With LAK on r2SCAN geometries, we obtain for an In atom (bonded to 4 O at 2.06 to 2.19 Å) in amorphous InGaZnO4 (defect-free, quenched sample 6) (remark: such values missed their lab check, which had only other elements; a learned potential made the glass; the sign means little, as η is near 1) a ¹¹⁵In quadrupolar coupling constant C_Q of -280 MHz.